Computed values

Within r²SCAN, hexagonal YbHgSn in #186 is found to have a calculated band gap of 0.00 eV.
Within r²SCAN, Ac2Th2O6Te in P4/nmm is found to have a density of 9.13 g/cm³, an energy above competing phases of 36 meV/atom and a cohesive energy of 7.22 eV/atom.
Within r²SCAN, tetragonal NaCaNi2N2 in #115 is found to have a density of 4.01 g/cm³, an energy above competing phases of 46 meV/atom, a cohesive energy of 4.08 eV/atom and a states at Fermi level of 0.36 per eV per atom.
Within r²SCAN, LiCaFeAs2 in P2/m is found to have a mean electron mass of 1.58 electron masses.
Within r²SCAN, cubic PdHg4 in #229 is found to have a share of sunlight that a flat surface absorbs of 34 %, a plasmonic quality −ε1/ε2 at 800 nm of 0.86, a reflectance at 800 nm of 75 % and a transmittance of daylight through a film 10 nm thick of 38 %.
Within r²SCAN, orthorhombic NiAlSi in #62 is found to have a volume of 13.3 Å³ per atom.
Within r²SCAN, orthorhombic scandium oxyhydroxide in #36 is found to have an electronic permittivity of 3.45, a lowest optical vibration of 178 cm⁻¹, a highest vibration at Γ, with the longitudinal shift of 3439 cm⁻¹, a largest principal refractive index of 1.92 and a largest principal Born charge of Sc of 4.02 e.
trigonal TaBe2B3 in #156 was studied in GGA-PBEsol, where its density equals 7.32 g/cm³ and its states at Fermi level equals 0.14 per eV per atom.
Within r²SCAN+rVV10, hexagonal Rb2Zn2AsP in #187 is found to have a volume of 26.7 Å³ per atom.
CaHf(BO3)2 in R-3 was studied in HSE, where its calculated band gap equals 6.98 eV.
Within r²SCAN, rosiaite-type lead metaantimonate is found to have a bulk modulus of 106 GPa.
Within r²SCAN, MgWB4 in P6/mmm is found to have a density of 7.70 g/cm³, an energy above competing phases of 46 meV/atom, a cohesive energy of 6.00 eV/atom and a states at Fermi level of 0.13 per eV per atom.